Calculated properties

Calculations on a missing F atom in SrLa2S2F4 (#139) (at the allowed chemical potentials that minimize its formation energy) with r²SCAN with HSE06 band edges yield a defect formation energy at the valence band maximum (q = +1) of -1.60 eV and a defect formation energy at the valence band maximum (q = 0) of 1.10 eV.
Calculations on the (001) face of Cu2HgGeSe3S (#8) (outermost layer a half layer of Cu, subsurface 2 Se and, on the other side, outermost layer a half layer of Cu, subsurface Se) with r²SCAN yield a mean surface energy γ of 0.32 J/m2 and a mean tensile surface stress averaged over in-plane directions of 0.1 N/m.
With r²SCAN with HSE06 band edges, we obtain for a Li-on-Ta antisite defect in M-LiTa3O8 (8f (0.24, 0.09, 0.75)) a (2−/4−) thermodynamic transition level above the valence band edge of 2.06 eV and a (2−/4−) thermodynamic transition level below the conduction band edge of 2.88 eV.
Calculations on a dilute In solute in MnGaGe (P4/nmm) with r²SCAN (remark: it replaces Ga; with a chemical potential of -0.16 eV for the replaced atom) yield a ΔH_sol (elemental solute reference) of 0.19 eV.
Calculations on a Ca dopant on a Na site in Na4MgTeO6 (#5) (Wyckoff site 2a, (x, y, z) = (0, 0.32, 0), atomic chemical potentials minimizing the defect formation energy) with r²SCAN with HSE06 band edges (remark: further charges may be stable) yield a defect formation energy at the valence band maximum (q = +1) of -2.45 eV and a defect formation energy at the valence band maximum (q = -1) of 6.12 eV.
Calculations on tin(II) phenylphosphonate (C6H5O3PSn) (#9) with r²SCAN+rVV10 yield a monolayer ionization energy of 5.36 eV, an electron affinity of the monolayer of 1.40 eV, a monolayer thickness excluding van der Waals radii of 12.56 Å, an interlayer spacing in the crystal of 11.57 Å and a shortest interlayer contact of 2.17 Å.
With r²SCAN+rVV10 with HSE06 band edges, we obtain for a Li dopant on a Mg site in Mg2CdZnSe4 (#121) (remark: further charges may be stable) an emission FWHM at 300 K for electron capture in charge state 0 of 0.40 eV.
With r²SCAN, we obtain for a neutral missing O atom in Ga2GeO5 (#63) (at (0, 0.05, 0.62), Wyckoff 8f, μ_O at the O-rich limit) an energy of formation of 4.2 eV.
Calculations on Ga on Si's site next to O on C's site in 4H-SiC (P63mc) with r²SCAN yield a binding energy of the complex for Ga_Si^- + O_C^2+ → (Ga_Si-O_C)^+ (energy cost of separating the pair) of 1.82 eV, a binding energy of the complex for Ga_Si^- + O_C^+ → (Ga_Si-O_C)^0 (energy cost of separating the pair) of 1.18 eV and a binding energy of the complex for Ga_Si^- + O_C^0 → (Ga_Si-O_C)^- (energy cost of separating the pair) of 0.64 eV.
Calculations on the (10-10) face of Zr3Pd2PtIn3 (#189) (outermost layer ZrPtIn, subsurface In) with r²SCAN yield a work function φ of 4.2 eV.
With HSE, we obtain for a missing Zn atom next to a Cl dopant on a Te site in zinc telluride (ZnTe) (#216) (remark: another spin is within 0.1 eV) a total spin moment for q = +1 of 0 Bohr magnetons.
With r²SCAN, we obtain for the (110) face of Sr8Mn2FeN8 (#12) (outermost layer Sr, subsurface N) a work function φ of 2.1 eV.
With r²SCAN, we obtain for the (001) face of GdFe2Si2 (#139) (outermost layer Gd, subsurface Si) a work function φ of 2.5 eV.
With DD-RSH-CAM, we obtain for Se vacancy in Na3Tm2InSe6 (C2/m) (site 8j at 0.24 0.34 0.73) (remark: further charges may be stable; 4f levels left out) a (2+/0) thermodynamic transition level above the valence band edge of 1.76 eV and a (2+/0) thermodynamic transition level below the conduction band edge of 0.91 eV.
Calculations on the (0001) face of InSiO3 (#162) (outermost layer In, subsurface 3 O) with r²SCAN yield an outward relaxation of surface In atoms relative to the slab center of 0.02 Å.
Calculations on a Mo self-interstitial in Pr2MoB2O9 (#2) with HSE (remark: 4f levels left out) yield a (+/0) thermodynamic transition level above the valence band edge of 2.88 eV, a (+/0) thermodynamic transition level below the conduction band edge of 1.85 eV, a (0/−) thermodynamic transition level above the valence band edge of 4.05 eV, a (0/−) thermodynamic transition level below the conduction band edge of 0.69 eV, a (−/2−) thermodynamic transition level above the valence band edge of 4.41 eV and a (−/2−) thermodynamic transition level below the conduction band edge of 0.32 eV.
With r²SCAN, we obtain for the (010) surface of YSn2 (Cmcm) (ending in 2 Sn over Y and, on the other side, ending in Y over Sn) a mean surface energy γ of 0.95 J/m2 and a mean tensile surface stress averaged over in-plane directions of 0.0 N/m.
With HSE, we obtain for a C dopant on an O site in bismuth orthoborate (BiBO3) (#14) (on the 4e position, fractional coordinates 0.43, 0.61, 0.33) a (0/2−) thermodynamic transition level above the valence band edge of 2.37 eV and a (0/2−) thermodynamic transition level below the conduction band edge of 2.06 eV.
With r²SCAN, we obtain for Be on Ga's site next to Mg on Ga's site in β-Ga2O3 (C2/m) a binding energy of the complex for Be_Ga^0 + Mg_Ga^0 → (Be_Ga-Mg_Ga)^0 (energy cost of separating the pair) of 0.20 eV, a binding energy of the complex for Be_Ga^0 + Mg_Ga^- → (Be_Ga-Mg_Ga)^- (energy cost of separating the pair) of 0.13 eV and a binding energy of the complex for Be_Ga^- + Mg_Ga^- → (Be_Ga-Mg_Ga)^2- (energy cost of separating the pair) of -0.37 eV.
With r²SCAN+rVV10, we obtain for a chemically disordered alloy of Sn0.257Ba0.743Te (#225) an average volume per atom of 41 A^3/atom.
With r²SCAN with HSE06 band edges, we obtain for a vanadium dopant on a Mg site in magnesium carbodiimide (MgCN2) (#166) a zero-phonon transition energy for electron capture by the q = +1 defect of 3.15 eV, an E_rel (e⁻ capture at q = +1) of 0.76 eV, a mean phonon energy ħω for electron capture at q = +1 of 98 meV, a HR factor S, lower limit (e⁻ capture, charge state +1) of 7.7, a classical energy barrier to non-radiative electron capture by the defect in charge state +1 of 1.88 eV and a luminescence band maximum for radiative capture of an electron by the defect with charge +1 of 2.39 eV.
Calculations on the (100) face of V2MnRu (#123) (outermost layer a half layer of V, subsurface MnRu) with r²SCAN yield a half the trace of the surface stress tensor (tensile positive) of 1.7 N/m.
Calculations on the (01-1) face of SrV4O10 (#2) (outermost layer O (out of VO), subsurface V (out of VO) and O) with r²SCAN+U yield a local magnetic moment of the topmost V atoms of 0.66 Bohr magnetons.
With r²SCAN, we obtain for the (100) surface of V3Co20B6 (Fm-3m) (ending in B over 4 Co and, on the other side, ending in B over 2 V and 4 Co) a mean surface energy γ of 2.91 J/m2 and a mean tensile surface stress averaged over in-plane directions of 1.6 N/m.
Calculations on Mg on Er's site in Er2HfS5 (Pnma) (in the growth that favours it most) with r²SCAN with HSE06 band edges (remark: further charges may be stable) yield a defect formation energy at the valence band maximum (q = +1) of 1.86 eV, a defect formation energy at the valence band maximum (q = 0) of 1.73 eV and a defect formation energy at the valence band maximum (q = -1) of 1.81 eV.
With HSE, we obtain for a chemically disordered alloy of CuAl0.1Sc0.9O2 (#166) a computed band gap with SOC of 3.56 eV, a computed smallest direct gap of 3.65 eV and a computed band-gap bowing of 0.75 eV.
With r²SCAN with HSE06 band edges, we obtain for Y vacancy in Y4Zr3O12 (P-1) (site 2i at 0.3 0.13 0.61) (remark: further charges may be stable) a no. of unpaired e⁻ (charge +3) of 0.00, a no. of unpaired e⁻ (charge +2) of 1, a no. of unpaired e⁻ (charge +1) of 0.00, a no. of unpaired e⁻ (charge 0) of 1, a no. of unpaired e⁻ (charge -2) of 1 and a no. of unpaired e⁻ (charge -3) of 0.00.
With HSE, we obtain for Ge vacancy hopping in rutile germanium(IV) oxide (-4 charge state) (remark: not checked against measurements) a migration barrier for a nearest-neighbor hop of 2.87 Å of 2.06 eV.
Calculations on a dilute B dopant on a Ge site in platinum digermanide (PtGe2) (#58) with r²SCAN (remark: with a chemical potential of 0.0 eV for the replaced atom) yield a ΔH_sol (elemental solute reference) of 1.84 eV.
Calculations on a Cl dopant on an O site in KF·2H2O (#26) (Wyckoff site 2a, (x, y, z) = (0, 0.3, 0.29), atomic chemical potentials minimizing the defect formation energy) with r²SCAN+rVV10 with HSE06 band edges yield a defect formation energy at the valence band maximum (q = +1) of -1.60 eV and a defect formation energy at the valence band maximum (q = -1) of 6.88 eV.
Calculations on the (011) surface of monoclinic CsSnCl3 (P21/c) (ending in Cl over Cl and 2 Cs) with r²SCAN+rVV10 yield an outward relaxation of surface Cl atoms relative to the slab center of 0.13 Å.
With r²SCAN, we obtain for the (110) face of half-Heusler ScPtSb (#216) (outermost layer ScPtSb, subsurface ScPtSb) an outward relaxation of surface Sc atoms relative to the slab center of -0.10 Å, an outward relaxation of surface Pt atoms relative to the slab center of -0.20 Å and an outward relaxation of surface Sb atoms relative to the slab center of 0.18 Å.